Simulation summary

Compound  Space group  Method  Remark  Zr₆MnIn₂–Zr₆MnBi₂ mixing energy (P6̄2m endmembers as reference) [meV per atom]
Zr6MnInBi  P-6  WC  doubtful: it includes the strain energy of another functional's geometry  2.966